Simulation summary

At the DFT (r2SCAN) level, Ca$_{5}$Ni$_{2}$Sb (I4/mcm, No. 140) shows a magnetic moment of 0.0 Bohr magnetons per atom.

At the hybrid DFT (HSE06) level, MgZrN2 (R-3m) shows a computed E$_{gap}$ of 2.1 eV.

At the r²SCAN+D3 level, lithium orthothioborate (Li$_{3}$BS$_{3}$) (Pnma, No. 62) shows a position of the strongest Raman peak above 50 cm⁻¹ of 451 cm-1, a Raman efficiency of the most intense line above 50 cm⁻¹ of 114.0 10⁻⁹ per cm and steradian, a total Raman dS/dΩ (non-LO modes with ω > 50 cm⁻¹) of 516.5 10⁻⁹ per cm and steradian, an area fraction of the strongest peak in the Raman spectrum of 22 % and a highest Γ-point phonon frequency without LO–TO splitting of 865 cm-1.

At the r²SCANh level, Ag2MgSiTe4 (I-4) shows an ε(0) of 9.